{"compound": "FeCl2", "space_group": "Fm-3m", "method": "rev-vdW-DF2", "remark": "not the ground state", "ΔE_f [eV per atom]": -0.46, "experiment": "FeCl2 (lawrencite, R-3m): formation enthalpy -341.8 kJ/mol (298 K)"}